Calculated properties

Calculations on Se_P (site 2 of 2) in As3In5P2 (Cm) (site fraction 1/6) with PBEsol yield a lattice constant a of 7.425 Å, a cell length b of 4.279 Å, a lattice constant c of 17.42 Å, an average of the 4 shortest interatomic distances from the doping site of 2.742 Å and a relative change in volume per atom of 1.573 %.
Calculations on P_Ge (site 1 of 3) in C3Ge3Si5Sn (P1) (site fraction 1/6) with r2SCAN yield a lattice constant a of 3.543 Å, a cell length b of 6.183 Å, a lattice constant c of 9.452 Å, an average of the 4 shortest interatomic distances from the doping site of 2.289 Å and a relative change in volume per atom of -1.434 %.
With PBE, we obtain for ILiOPb (C2/m) a lattice constant a of 14.46 Å, a cell length b of 4.096 Å and a lattice constant c of 8.592 Å.
Calculations on Ge_Si in CaPd2Si2 (I4/mmm) (site fraction 1/10) with r2SCAN yield a lattice constant a of 4.205 Å, a lattice constant c of 9.916 Å, an average of the 5 shortest interatomic distances from the doping site of 2.517 Å and a relative change in volume per atom of 0.771 %.
With PBEsol, we obtain for TaWMo2 (P2/m) a lattice constant a of 2.758 Å, a cell length b of 4.458 Å, a lattice constant c of 5.261 Å and an angle between the a and c axes of the conventional cell of 99.94 °.
Calculations on As_Se (site 2 of 3) in SSe3Zr2 (P3m1) (site fraction 1/12) with rev-vdW-DF2 yield a lattice constant a of 3.737 Å, a lattice constant c of 11.99 Å, an average of the 3 shortest interatomic distances from the doping site of 2.679 Å and a relative change in volume per atom of -1.349 %.
With PBE+D3(BJ), we obtain for Mo3S6Se2Ta (Imm2) a lattice constant a of 3.225 Å, a cell length b of 24.25 Å and a lattice constant c of 5.582 Å.
Calculations on BGaP2 (R3m) with r2SCAN yield a lattice constant a of 3.527 Å, a lattice constant c of 17.61 Å, a mass density of 3.741 g/cc, a mean nearest-neighbour distance of 2.075 Å and a shortest interatomic distance d_min of 1.961 Å.
With PBEsol, we obtain for Cl_O (next to 5 Mg and 1 Zn) in Mg4O5Zn (C2/m) (site fraction 1/15) a lattice constant a of 10.13 Å, a cell length b of 3.060 Å, a lattice constant c of 7.489 Å, an average of the 6 shortest interatomic distances from the doping site of 2.381 Å and a relative change in volume per atom of 7.326 %.
Calculations on As2Ge2Te5 (P-3m1) with rev-vdW-DF2 yield a lattice constant a of 4.144 Å and a lattice constant c of 16.71 Å. In the lab, As2Ge2Te5 (P-3m1) shows a = 4.084, c = 17.01 Å (trigonal).
With PBEsol, we obtain for a (11-20) film of KO3Br (about 12 Å thick) a lattice constant a of 4.395 Å, a cell length b of 6.493 Å, a mean nearest-neighbour distance of 1.886 Å and a vertical distance between the top and bottom atoms of 10.77 Å.
With PBE, we obtain for BeGePAs (R3m) a lattice constant a of 3.784 Å, a lattice constant c of 18.34 Å, a mass density of 4.107 g/cc, a mean nearest-neighbour distance of 2.257 Å and a shortest interatomic distance d_min of 2.188 Å.
With PBEsol, we obtain for alpha-quartz O2Si a lattice constant a of 4.951 Å, a lattice constant c of 5.452 Å, a mass density of 2.586 g/cc, a mean nearest-neighbour distance of 1.630 Å and a shortest interatomic distance d_min of 1.630 Å. Experimentally, it has a = 4.91, c = 5.4 Å (low quartz (trigonal), low-temperature form, called beta in source) and a density of 2.7 g/cm³ (α-quartz).
With PBEsol, we obtain for vanadium incorporated on the zirconium sublattice (site 1 of 2) in HfN6NbTi2Zr2 (Pm) (site fraction 1/4) a lattice constant a of 4.384 Å, a cell length b of 4.383 Å, a lattice constant c of 6.912 Å, an average of the 6 shortest interatomic distances from the doping site of 2.143 Å and a relative change in volume per atom of -2.606 %.
With PBEsol, we obtain for In_Si (site 4 of 5) in Si5Sn (P-3m1) (site fraction 1/30) a lattice constant a of 3.943 Å, a lattice constant c of 19.92 Å, an average of the 4 shortest interatomic distances from the doping site of 2.640 Å and a relative change in volume per atom of 1.060 %.
Calculations on P_Se in 2H-Se2W (site fraction 1/16) with rVV10 yield a lattice constant a of 3.357 Å, a lattice constant c of 13.02 Å, an average of the 3 shortest interatomic distances from the doping site of 2.432 Å and a relative change in volume per atom of -0.993 %.
With PBE+D3(BJ), we obtain for Hf2Zr2S3Se5 (P3m1) a lattice constant a of 3.684 Å and a lattice constant c of 23.78 Å.
Calculations on AsCa2Rb2Sb (P4mm) (+1.5% biaxial strain in the (001) plane) with PBEsol yield a lattice constant a of 5.292 Å and a lattice constant c of 8.050 Å.
Calculations on C7Nb6Ta (R-3m) with PBE yield a lattice constant a of 3.170 Å and a lattice constant c of 54.39 Å.
With r2SCAN, we obtain for CNNbTa (P3m1) a lattice constant a of 2.999 Å and a lattice constant c of 5.732 Å.
Calculations on C substituting for N (site 3 of 5) in Y2Sc2InN5 (R3m) (1 in 15) with r2SCAN yield a lattice constant a of 3.342 Å, a lattice constant c of 40.41 Å, an average of the 6 shortest interatomic distances from the doping site of 2.385 Å and a relative change in volume per atom of 0.833 %.
With PBE, we obtain for O_N in Ba6BiN2Sb (P-6m2) (site fraction 1/6) a lattice constant a of 7.671 Å.
With PBEsol, we obtain for AlInN6Sc4 (Cm) a lattice constant a of 10.36 Å, a cell length b of 3.153 Å and a lattice constant c of 8.902 Å.
Calculations on Al2GaN3 (Cm) with PBEsol yield a lattice constant a of 11.48 Å, a cell length b of 3.136 Å and a lattice constant c of 7.419 Å.